Computed values

We ran DFT (PBEsol) on the neutral gallium self-interstitial (Gaᵢ) in ordered In₀.₂₅Ga₀.₂₅Al₀.₅N in Pmm2 (32-atom host supercell) and found that its displacement d_max of the most displaced host atom is 0.916 Å.
We ran MACE-MPA-0+D3(BJ) (machine-learned potential) on a neutral vacancy on the tungsten sublattice (V_{W}) (next to 6 S) in SSeW in P6̄m2 (24-atom cell, chemical potentials of the pure elements) and found that its defect formation enthalpy ΔH_f is 4.44 eV.
When Bi₂HfPt₂Sr in R3m is calculated with DFT (PBEsol), the cell length a is 4.651 Å, the cell parameter along the c axis is 24.21 Å, the ρ is 11.80 g/cm3, the nearest-neighbor distance averaged over all atoms is 2.770 Å and the Sr–neighbour distance averaged over the 10 closest atoms is 3.292 Å.
When In₃O₆Sc in R3 is calculated with DFT (PBE), the elastic stiffness constant C44 is 61.07 GPa, the ν (Hill average) is 0.322, the aggregate compressional wave velocity V_P is 6.225 km s⁻¹, the isotropic aggregate V_S is 3.191 km s⁻¹ and the Debye characteristic temperature from elastic data is 453.1 K.
We ran hybrid DFT (HSE06) on ordered Hg₀.₅Zn₀.₂₅Cd₀.₂₅Te in I4̄2m and found that its calculated band gap is 0.73 eV.
When the (010) surface of Ta3CN2 in Amm2 (13.5 Å film) is calculated with DFT (PBEsol), the WF is 4.67 eV.
We ran DFT (PBEsol) on a neutral interstitial hydrogen atom (Hᵢ) in Al₂PbS₄ in Cccm (28-atom host supercell) and found that its displacement d_max of the most displaced host atom is 0.337 Å.
We ran DFT (PBEsol) on the (11-20) surface of MgGeN2 in R3m (4.8 Å film) and found that its E_surf is 1.43 J/m².